Simulation summary

a C vacancy near the interface of SiO2 on the polar faces of 4H-SiC (model 3), 6.4 Å into the 4H-SiC from interface 1, the Si face, (0001), of 4H-SiC against SiO2, at a site bonded to 4 Si
functional: HSE06 hybrid DFT
remark: one site in one model; this method missed its lab check
position of the +2/+1 charge transition level relative to the valence-band maximum of 4H-SiC: 1.52 eV
energy of the 4H-SiC CBM above the +2/+1 transition level: 1.61 eV
defect level (+2/+1) above EV of a-SiO2: 3.96 eV
CTL (+2/+1) depth below the a-SiO2 CBM: 3.52 eV
position of the +1/0 charge transition level relative to the valence-band maximum of 4H-SiC: 1.60 eV
energy of the 4H-SiC CBM above the +1/0 transition level: 1.53 eV